Simulation summary

With r2SCAN+rVV10, we obtain for Tc4C (P-3m1) a magnetic moment of 0.00 μ_B/atom. Calculations on LaRu (Pm-3m) with r2SCAN+rVV10 yield a magnetic moment of 0.00 μ_B/atom. With DFT-r2SCAN, we obtain for PaIr2P2 (P-3m1) a magnetic moment of 0.00 μ_B/atom. Calculations on lanthanum orthoantimonate (Cmc21) with DFT-HSE06 yield a magnetic moment of 0.00 μ_B/atom. Calculations on Cs2Ni3Se4 (Fmmm) with DFT-r2SCAN yield a magnetic moment of 0.00 μ_B/atom. Calculations on BaPdBi (P63/mmc) with r2SCAN+rVV10 yield a magnetic moment of 0.00 μ_B/atom. Calculations on LaIrP (P213) with DFT-PBEsol yield a magnetic moment of 0.00 μ_B/atom. Calculations on Sc4NI5 (C2/m) with r2SCAN+rVV10 yield a magnetic moment of 0.00 μ_B/atom. With DFT-r2SCAN, we obtain for CaPd2H2 (P6/mmm) a magnetic moment of 0.00 μ_B/atom. With DFT-r2SCAN, we obtain for Cs2BrClF2 (I4mm) a magnetic moment of 0.00 μ_B/atom. Calculations on Sn2SeS (Pmn21) with rev-vdW-DF2 yield a magnetic moment of 0.00 μ_B/atom. With DFT-PBE, we obtain for YbNiZn (P-62m) a magnetic moment of 0.00 μ_B/atom. Calculations on lithium tetrahydridoborate (P42/mnm) with rev-vdW-DF2 yield a magnetic moment of 0.00 μ_B/atom. Calculations on ZrB (Cmcm) with DFT-r2SCAN (remark: the magnetic order is undecided) yield a magnetic moment of 0.12 μ_B/atom. Calculations on Sr2RhSbO6 (R-3) with DFT-r2SCAN yield a magnetic moment of 0.00 μ_B/atom. With DFT-PBEsol, we obtain for LaTh2 (P4/nmm) a magnetic moment of 0.00 μ_B/atom. With r2SCAN+rVV10, we obtain for WOI4 (I4/m) a magnetic moment of 0.00 μ_B/atom. Calculations on Li2TlB2 (R-3m) with r2SCAN+rVV10 yield a magnetic moment of 0.00 μ_B/atom. With DFT-PBE, we obtain for Li2Hg2In (I4mm) a magnetic moment of 0.00 μ_B/atom. With r2SCAN+rVV10, we obtain for ZrIrSn (P-62m) a magnetic moment of 0.00 μ_B/atom. With DFT-r2SCAN, we obtain for Na3Al(PO4)2 (C2/c) a magnetic moment of 0.00 μ_B/atom. Calculations on Li2CuAs (F-43m) with DFT-r2SCAN yield a magnetic moment of 0.00 μ_B/atom. Calculations on K2Zn2AlAs3 (P3m1) with DFT-r2SCAN yield a magnetic moment of 0.00 μ_B/atom. With DFT-r2SCAN, we obtain for Cu4TiSe4 (P-43m) a magnetic moment of 0.00 μ_B/atom.